Calculated properties

Q: What does r2SCAN meta-GGA give for an In atom (neighbours O at 1.98, 2.05, 2.11 and 2.20 Å; nearest metal Zn at 3.26 Å; 2.74 Å from the defect) at interstitial H (charge 0; as H on metal; nearest metals Zn at 1.8 Å, In at 2.7 Å, In at 3.0 Å, Zn at 3.4 Å and Zn at 3.5 Å) in amorphous InGaZnO4 of low density (5.24 g/cm³) (remark: a learned potential made the glass; this form is never the stable one in HSE06)?
A: The local s spin magnetization inside the PAW sphere is -0.003 electrons, the p-orbital spin population in the atom's PAW sphere is -0.003 electrons and the l = 2 spin population in the atom's PAW augmentation sphere is 0.000 electrons.